{"formula": "the reaction SiF2I* → SiF2* + I* on Si-terminated Mo5Si3(110)", "xc": "rev-vdW-DF2", "Si-I distance in the transition state (breaking bond) [Å]": 2.69, "magnitude of the transition state's imaginary frequency (rigid slab) [cm-1]": 31, "net Bader charge on the adsorbate in the transition state [e]": -0.38, "zero-point correction to the forward barrier [eV]": -0.01}
{"formula": "the reaction cyclo[C(CH2CH3)(SiI3)CHCHCHCH]* → cyclo[C(CH2CH3)(SiI2)CHCHCHCH]* + I* on Ni/Si-terminated NiSi(010) (axes b < a < c)", "xc": "rev-vdW-DF2", "remark": "the surface itself rearranges; further bonds break past the saddle", "Si-I distance in the transition state (breaking bond) [Å]": 3.17, "magnitude of the transition state's imaginary frequency (rigid slab) [cm-1]": 14, "net Bader charge on the adsorbate in the transition state [e]": -1.48, "zero-point correction to the forward barrier [eV]": -0.03}
{"formula": "reaction SiH₂I₂* → SiH₂I* + I* on Si-terminated PtSi(011) (axes b < a < c) precovered with 5.1 F per nm²", "case": "surface cell area 1.58 nm²", "xc": "rev-vdW-DF2", "remark": "the barrier may be too high, as the path starts above the reactants' lowest state; the surface itself rearranges; the layer rearranges into a higher form than its reference, and a lower one may exist", "Si-I distance in the transition state (breaking bond) [Å]": 2.91, "magnitude of the transition state's imaginary frequency (rigid slab) [cm-1]": 256, "net Bader charge on the adsorbate in the transition state [e]": 0.17, "zero-point correction to the forward barrier [eV]": -0.04}